Pnma PtSi(011) on P63mc CdSe(10-10)
functional: r²SCAN+rVV10 with HSE06 band edges
remark: this method failed a lab check: a barrier's change between two metals on one substrate
electron barrier: 0.0284 eV
hole barrier: 1.43 eV

NiGe on InGaP2(110)
functional: r²SCAN with HSE06 band edges
remark: this method failed a lab check: a barrier's change between two contacts on one III–V crystal; this method failed a lab check: a barrier's change between two nitrides or other such compounds on Si or Ge
electron barrier: 0.740 eV
hole barrier: 0.994 eV

ScGe(001) on a Te(10-10) substrate, coincidence cell 2
functional: r²SCAN+rVV10
shortest distance across: 2.54 Å
interface dipole: -1.12 eV

SrTiO<sub>3</sub>(110) on an AlGaAs<sub>2</sub>(100) [zincblende (110)] substrate
functional: r²SCAN+rVV10
work of separation: 1.72 J/m²
shortest distance across: 1.81 Å
interface dipole: -1.64 eV

MgBr<sub>2</sub>(0001) on an AlAs(110) substrate
functional: r²SCAN+rVV10 with HSE06 band edges
valence offset (film less substrate): -2.16 eV
conduction offset (film less substrate): 1.32 eV

F-43m SiC(110) on P42/mnm TiO2(110)
functional: r²SCAN+rVV10
work of separation: 1.55 J/m²
shortest distance across: 1.43 Å
interface dipole: -0.0286 eV

tetragonal BaTiO<sub>3</sub>(100) on a Bi<sub>2</sub>OS<sub>2</sub>(001) substrate
functional: r²SCAN+rVV10
work of separation: 1.26 J/m²
shortest distance across: 2.65 Å

Si/Si<sub>0.03125</sub>Ge<sub>0.96875</sub> heterojunction on a (001) Ge substrate
functional: HSE06+SOC
electron barrier from the first layer into the second: 0.767 eV
hole barrier from the first layer into the second: -0.503 eV
theoretical first layer's gap: 0.469 eV
theoretical second layer's gap: 0.733 eV

P63/mmc Co(10-11) on P-3m1 MgBe2N2(10-11)
functional: r²SCAN+rVV10
shortest distance across: 2.15 Å
interface dipole: 2.01 eV

MoPt2-type VNi<sub>2</sub>
functional: r2SCAN
theoretical band gap: 0.0 eV

Nb<sub>3</sub>Pt(111) on an AlNbO<sub>4</sub>(001) substrate
functional: r²SCAN+rVV10
shortest distance across: 2.08 Å
interface dipole: 0.287 eV

GaAs<sub>0.375</sub>P<sub>0.625</sub>/Al<sub>0.6875</sub>Ga<sub>0.3125</sub>As heterojunction on a (001) GaAs substrate
functional: HSE06+SOC
electron barrier from the first layer into the second: 0.0458 eV
hole barrier from the first layer into the second: 0.227 eV
theoretical first layer's gap: 1.68 eV
theoretical second layer's gap: 1.95 eV

Al(100) on a BaO<sub>2</sub>(001) substrate
functional: r²SCAN+rVV10
shortest distance across: 1.70 Å
interface dipole: 0.486 eV

Ta<sub>2</sub>GaC(0001) on a WO<sub>3</sub>(001) substrate
functional: r²SCAN+rVV10
remark: this method failed a lab check: work of separation
work of separation: 2.76 J/m²

TiN(100) on a BaF<sub>2</sub>(110) substrate
functional: r²SCAN+rVV10
shortest distance across: 2.46 Å
interface dipole: 1.88 eV

Bi<sub>2</sub>Se<sub>3</sub>(0001) on a PrOBr(001) substrate
functional: r²SCAN+rVV10
work of separation: 0.200 J/m²
shortest distance across: 3.52 Å
interface dipole: 0.0345 eV